Crystal  Space group  Case  Method  Remark  Mean density of states in a window of roughly ±0.2 eV centred on E_F [states/eV per atom]
rhombohedral Sb  R-3m  at 2 GPa  WC  doubtful  0.117